Calculated properties

Q: What does PBEsol on rescaled r2SCAN geometries give for an extra B atom in amorphous Ti35Al15N50 (in one cell, at the highest saddle of the easiest endless path, with nearby atoms N 1.36, Ti 2.14, Ti 2.21, Ti 2.40 Å away, without zero-point energy) (remark: not checked against measurements; the glass itself settled at a site, which makes this unsure; the glass itself settled at a saddle, which makes this unsure; a most stable site has a host atom moved to another place, and a lower one may have been missed; for H in metallic glasses such barriers are mostly above the measured ones; a learned potential made the glass)?
A: The activation energy of diffusion is 3.80 eV.

Q: What does optB86b-vdW give for a PtSSe (S-Pt-Se from the bottom) on SnS2 bilayer midway between AbC AcB and AbC BaC stacking (stacking sequence read from the bottom up, capital letters denote anions, lattice-matched by strain) (remark: not checked against measurements)?
A: The electrostatic potential step (vacuum above minus below) is 620.7 mV.

Task: estimate the rev-vdW-DF2 result for CH3C(CH2)CH3 adsorbed on the Hf/N-terminated HfN(100) surface (remark: this method missed its lab check on binding energies).
Answer: harmonic free energy of adsorption at 10 Pa (200 °C) 0.31 eV, harmonic free energy of adsorption at 10 Pa (300 °C) 0.57 eV and harmonic free energy of adsorption at 10 Pa (400 °C) 0.82 eV

Task: estimate the HSE06 on r2SCAN geometries result for an O atom (bonded to 1 In and 3 Zn; 3.37 Å from the defect) at an O vacancy (charge 0; the missing O was bonded to 1 In and 3 Zn; nearest metals Zn at 1.5 Å, Zn at 1.5 Å, In at 2.1 Å, Zn at 2.5 Å and Zn at 3.0 Å) in indium zinc oxide (amorphous, 1 In per 3 Zn) (remark: such values missed their lab check; a learned potential made the glass; it may ionize in a larger cell).
Answer: quadrupole coupling C_Q of ¹⁷O -1.50 MHz

Q: What does r2SCAN on r2SCAN+rVV10 geometries give for the adsorbed product of the step O-H* + O-AlMe(OiPr)* → (O)2Al(OiPr)* + CH4 (earlier: AlMe2(OiPr) monomer binds at O-H and loses Me as CH4) on hydroxylated monoclinic HfO2(-111), with 2.3 terminal OH and 2.3 bridging OH per nm² (coverage 0.76 per nm²) (remark: the product may have lower forms)?
A: The shift of the vacuum level by the adsorbate (relative to the adsorbate-free surface) is -0.23 eV.

Task: estimate the PBEsol on HSE06 geometries result for Ge on La's site next to interstitial O in hexagonal La2O3 [P-3m1] (charge 0, spin 1/2, about C1 symmetry, nucleus: La with 7 O at 2.36 to 2.72 Å, 2.63 Å from the atom with the most spin) (remark: this charge is never the stable one; the isotropic part lacks core polarization).
Answer: isotropic ¹³⁹La hyperfine coupling a -9.97 MHz and axial ¹³⁹La hyperfine coupling b (A∥ = a + 2b) -0.94 MHz

Task: estimate the rev-vdW-DF2 result for the reaction MoOF4* + B* → MoOF3* + BF* on Mo(110) precovered with 23.2 B per nm² (supercell area of 1.12 nm²) (remark: this method missed its lab check on clean surfaces' barriers; the barrier may be too high, as the path starts above the reactants' lowest state; the barrier may be too low, as DFT didn't follow the whole path; DFT didn't follow the whole path).
Answer: activation barrier from the separately adsorbed reactants 0.84 eV

Q: What does r2SCAN ΔSCF on r2SCAN+rVV10 geometries give for a Cl atom (bonded to P; one of 3 alike) of intact adsorbed POCl3 on pristine copper (111) substrate (1.14 nm⁻² coverage) (remark: not checked against measurements; at best metastable, as a reacted form is lower)?
A: The core-level Cl 2p3/2 binding-energy shift (relative to Cl bonded to P in gaseous POCl3, after adding the adsorbate-free surface's work function) is -1.87 eV, the initial-state part of the Cl 2p3/2 shift (relative to Cl bonded to P in gaseous POCl3, after adding the adsorbate-free surface's work function) is 1.10 eV and the final-state (screening) part of the Cl 2p3/2 shift (relative to Cl bonded to P in gaseous POCl3, after adding the adsorbate-free surface's work function) is -2.97 eV.

Q: What does PBEsol ΔSCF on r2SCAN+rVV10 geometries give for a C atom (in C3H10AlN2O; bonded to H, O and 2 C) of the adsorbed product of the step N-AlMe(OiPr)* + N2H4 → N-Al(OiPr)(NHNH2)* + CH4 (earlier: AlMe2(OiPr) monomer binds at N-H and loses Me as CH4) on AlN(10-10), with one NH2 on each top Al and one H on each top N (coverage 1.08 per nm²) (remark: not checked against measurements; the product may have lower forms)?
A: The core-level C 1s binding-energy shift (relative to C bonded to H, O and 2 C in gaseous AlMe2(OiPr)) is -1.06 eV.

Task: estimate the r2SCAN+rVV10 result for the reaction Si-O + HCl → Si-Cl + H-O of one molecule with one Si-O bond in reduced-density amorphous SiO2 (before the molecule approaches to attack Si with 4 O neighbours, at one 1.62 Å bond chosen for a low-lying transition state, the departing O joined to 2 Si at 123° to the bond) (remark: the glass is a bond-switching model).
Answer: Bader charge of the attacked Si 3.26 e and Bader charge of the leaving O -1.62 e

Task: estimate the B3LYP-D4/C-PCM result for the second transition state in the aqueous cleavage of the Si-N bond of Si(NHSiH3)2F-NHSiH3 (a cluster model of silicon nitride) by water (helped by acetic acid) (3 further explicit waters, etchant at 1 mol/L, associative path; at this point: H transfer).
Answer: Si-N distance (bond to the leaving group) 1.803 Å and magnitude of the imaginary frequency 846 cm-1

Task: estimate the G0W0@ωB97X-D3(BJ)//ωB97X-D3(BJ) result for gaseous AlF3(NHMe2) (name: (dimethylamine)trifluoroaluminium) (remark: not checked against measurements).
Answer: binding energy of occupied level 8 (counted from the highest, with levels of like energy grouped) 15.3 eV, binding energy of occupied level 9 (counted from the highest, with levels of like energy grouped) 15.4 eV, binding energy of occupied level 10 (counted from the highest, with levels of like energy grouped) 15.6 eV, binding energy of occupied level 11 (counted from the highest, with levels of like energy grouped) 16.5 eV, binding energy of occupied level 12 (counted from the highest, with levels of like energy grouped) 16.9 eV and binding energy of occupied level 13 (counted from the highest, with levels of like energy grouped) 17.8 eV

Task: estimate the ωB97X-D3(BJ) result for the gas-phase reactant complex of Sn(N(CH3)2)4 + HCOOH -> Sn(N(CH3)2)3(HCOO) + HN(CH3)2 (protolysis) (spin-zero state).
Answer: entropy at 298 K and 1 bar relative to the separated reactants -151.5 J/(mol K) and total Hirshfeld charge on the first reactant's atoms 0.14 e

Task: estimate the HISS result for O_i near the o-Hf0.5Zr0.5O2(100)/a-SiO2 interface (0.8 Å into amorphous SiO2 from interface 2, bonded to 1 O + 1 Si at charge +2 and to 1 Hf + 2 Si at charge -2) (remark: one site in one model; not converged with the cell's size; the same calculation in HSE06 missed its lab check).
Answer: effective correlation energy U (charge -1) -1.20 eV

Q: What does HISS give for a phosphorus-vacancy complex (P_Ge–V_Ge) in diamond-cubic Ge (total magnetic moment 0 μB for q = -1 and 1 μB for q = -2) (remark: the spin is unsure; such values missed their lab check)?
A: The relaxation energy (charge -1, from the geometry of charge -2) is 0.10 eV, the Huang Rhys factor (charge -1, from the geometry of charge -2) is 9.5, the effective phonon energy (charge -1, along the -1/-2 configuration coordinate) is 10 meV, the relaxation energy (charge -2, from the geometry of charge -1) is 0.12 eV, the Huang Rhys factor (charge -2, from the geometry of charge -1) is 12 and the effective phonon energy (charge -2, along the -1/-2 configuration coordinate) is 11 meV.

Task: estimate the TASK result for an O vacancy near the interface of amorphous ZrO2 on amorphous Al2O3 (0.0 Å into the amorphous Al2O3 from interface 1, at a site bonded to 2 Al + 1 Zr) (remark: one site in one model; one charge is only metastable; the glass itself may hold the carrier; not converged with the cell's size; an unsure charge correction; a lower structure may be missing; the same calculation in HSE06 missed its lab check).
Answer: transition level above valence band of amorphous ZrO2 (+2/+1) 5.01 eV